ordered LiAl0.5Ga0.5C (P-4m2, no. 115)
functional: PET-OMAD-S (machine-learned potential)
energy relative to the composition-weighted average of LiGaC and LiAlC in their F-43m forms: 0.294 meV/atom